Simulation summary

With r²SCAN+rVV10, we obtain for single Cu atom on unsupported 1H-phase MoS2 monolayer with one Mo atom removed (where it lands, in a periodic sheet of 80 atoms) a HOMO energy relative to the vacuum level on the atom's side of -5.68 eV and an E_LUMO − E_vac (atom side) of -5.30 eV.
Calculations on single V atom on freestanding pristine monolayer 1T-SnS2 (where it lands, in a periodic sheet of 48 atoms) with r²SCAN+rVV10 (remark: the spin state depends on the k-mesh) yield a HOMO energy relative to the vacuum level on the atom's side of -5.25 eV and an E_LUMO − E_vac (atom side) of -5.04 eV.
Calculations on one Li atom on free-standing monolayer h-BN with a single B vacancy, at 2% biaxial tension (where it lands, in a periodic sheet of 71 atoms) with HSE06+rVV10 on r²SCAN+rVV10 geometries yield a HOMO energy relative to the vacuum level on the atom's side of -6.15 eV and an E_LUMO − E_vac (atom side) of -4.11 eV.
With HSE06+rVV10 on r²SCAN+rVV10 geometries, we obtain for lone hafnium atom on a free-standing one-layer 1H-MoS2 membrane with a small pore of two neighbouring missing S columns (where it lands, in a periodic sheet of 77 atoms) a HOMO energy relative to the vacuum level on the atom's side of -5.75 eV and an E_LUMO − E_vac (atom side) of -4.52 eV.
Calculations on one Ti adatom on 2% biaxially tensile-strained free-standing monolayer 1H-MoS2 with two S vacancies, one on each face, as near as they can be (where it lands, in a periodic sheet of 79 atoms) with r²SCAN+rVV10 yield a HOMO energy relative to the vacuum level on the atom's side of -5.66 eV and an E_LUMO − E_vac (atom side) of -4.57 eV.
Calculations on one Ru adatom on freestanding monolayer h-BN with a single V_B, in-plane lattice expanded by 2% biaxially (where it lands, in a periodic sheet of 71 atoms) with r²SCAN+rVV10 yield a HOMO energy relative to the vacuum level on the atom's side of -4.43 eV and an E_LUMO − E_vac (atom side) of -3.49 eV.
Calculations on Re (single atom) / free-standing pristine 1L GaS (where it lands, in a periodic sheet of 64 atoms) with HSE06+rVV10 on r²SCAN+rVV10 geometries yield a HOMO energy relative to the vacuum level on the atom's side of -4.26 eV and an E_LUMO − E_vac (atom side) of -3.68 eV.
Calculations on a lone ruthenium (Ru) atom on free-standing pristine monolayer 1H-MoS2, lattice stretched 4% in both in-plane directions (where it lands, in a periodic sheet of 81 atoms) with r²SCAN+rVV10 yield a HOMO energy relative to the vacuum level on the atom's side of -5.29 eV and an E_LUMO − E_vac (atom side) of -4.73 eV.
With HSE06+rVV10 on r²SCAN+rVV10 geometries, we obtain for one Ir atom on free-standing pristine monolayer h-BN, at 6% biaxial tension (where it lands, in a periodic sheet of 72 atoms) a HOMO energy relative to the vacuum level on the atom's side of -5.72 eV and an E_LUMO − E_vac (atom side) of -3.41 eV.
With HSE06+rVV10 on r²SCAN+rVV10 geometries, we obtain for single Hf atom on freestanding pristine monolayer 1T-PtS2 (where it lands, in a periodic sheet of 48 atoms) a HOMO energy relative to the vacuum level on the atom's side of -5.62 eV and an E_LUMO − E_vac (atom side) of -4.42 eV.
With HSE06+rVV10 on r²SCAN+rVV10 geometries, we obtain for one Fe atom on free-standing monolayer h-BN with a single B vacancy whose 3 rim atoms are replaced by O (where it lands, in a periodic sheet of 71 atoms) a HOMO energy relative to the vacuum level on the atom's side of -3.56 eV and an E_LUMO − E_vac (atom side) of -1.58 eV.
With r²SCAN+rVV10, we obtain for single scandium adatom on an unsupported perfect monolayer of h-BN (where it lands, in a periodic sheet of 72 atoms) a HOMO energy relative to the vacuum level on the atom's side of -3.10 eV and an E_LUMO − E_vac (atom side) of -1.82 eV.
With r²SCAN+rVV10, we obtain for lone copper atom on a free-standing one-layer 1H-MoSe2 membrane with a small pore of two neighbouring missing Se columns (where it lands, in a periodic sheet of 77 atoms) a HOMO energy relative to the vacuum level on the atom's side of -5.15 eV and an E_LUMO − E_vac (atom side) of -4.66 eV.
Calculations on single Fe atom on S-deficient freestanding monolayer 1H-MoS2, one S atom removed from the top surface (where it lands from above, in a periodic sheet of 80 atoms) with HSE06+rVV10 on r²SCAN+rVV10 geometries yield a HOMO energy relative to the vacuum level on the atom's side of -5.44 eV and an E_LUMO − E_vac (atom side) of -4.50 eV.
Calculations on one Ti atom on a free-standing trigonal-prismatic (1H) WS2 monolayer lacking one S atom in the upper face and the S atom directly beneath it (where it lands, in a periodic sheet of 79 atoms) with r²SCAN+rVV10 yield a HOMO energy relative to the vacuum level on the atom's side of -5.32 eV and an E_LUMO − E_vac (atom side) of -4.05 eV.
Calculations on single Zn atom on free-standing monolayer 1H-WS2 with a V_WS6 vacancy complex (one W and its six S neighbours missing) (where it lands, in a periodic sheet of 74 atoms) with HSE06+rVV10 on r²SCAN+rVV10 geometries yield a HOMO energy relative to the vacuum level on the atom's side of -5.99 eV and an E_LUMO − E_vac (atom side) of -5.63 eV.
Calculations on one In atom on free-standing monolayer 1H-MoSe2 with one Se vacancy in the upper face (where it lands from above, in a periodic sheet of 80 atoms) with r²SCAN+rVV10 yield a HOMO energy relative to the vacuum level on the atom's side of -5.02 eV and an E_LUMO − E_vac (atom side) of -4.42 eV.
Calculations on single In atom on freestanding 1T-HfSe2 monolayer with two Se vacancies at nearest sites on opposite faces (where it lands, in a periodic sheet of 46 atoms) with r²SCAN+rVV10 yield a HOMO energy relative to the vacuum level on the atom's side of -4.79 eV and an E_LUMO − E_vac (atom side) of -4.69 eV.
Calculations on single Ca atom on S-deficient freestanding monolayer 1H-MoS2, one S atom removed from the top surface (where it lands from above, in a periodic sheet of 80 atoms) with r²SCAN+rVV10 yield a HOMO energy relative to the vacuum level on the atom's side of -4.91 eV and an E_LUMO − E_vac (atom side) of -4.08 eV.
With HSE06+rVV10 on r²SCAN+rVV10 geometries, we obtain for one Cr atom on free-standing monolayer h-BN with a six-atom hole (one ring) whose 6 rim atoms each carry one H (where it lands, in a periodic sheet of 72 atoms) a HOMO energy relative to the vacuum level on the atom's side of -4.27 eV and an E_LUMO − E_vac (atom side) of -1.87 eV.
Calculations on single Co atom on freestanding 1T-ZrS2 monolayer with two S vacancies at nearest sites on opposite faces (where it lands, in a periodic sheet of 46 atoms) with r²SCAN+rVV10 (remark: the spin state depends on the k-mesh) yield a HOMO energy relative to the vacuum level on the atom's side of -5.30 eV and an E_LUMO − E_vac (atom side) of -5.14 eV.
With r²SCAN+rVV10, we obtain for one Mo adatom on free-standing monolayer h-BN with a four-atom hole (one N and its three neighbours) whose 6 rim atoms each carry one H (where it lands, in a periodic sheet of 74 atoms) a HOMO energy relative to the vacuum level on the atom's side of -4.72 eV and an E_LUMO − E_vac (atom side) of -1.75 eV.
Calculations on one Sc atom on free-standing monolayer 1H-WSe2 with one Se vacancy in the upper face (where it lands from above, in a periodic sheet of 80 atoms) with r²SCAN+rVV10 yield a HOMO energy relative to the vacuum level on the atom's side of -4.61 eV and an E_LUMO − E_vac (atom side) of -4.00 eV.
Calculations on one Sb atom on free-standing monolayer 1H-MoS2 with two neighbouring empty S columns (where it lands, in a periodic sheet of 77 atoms) with r²SCAN+rVV10 yield a HOMO energy relative to the vacuum level on the atom's side of -5.89 eV and an E_LUMO − E_vac (atom side) of -5.53 eV.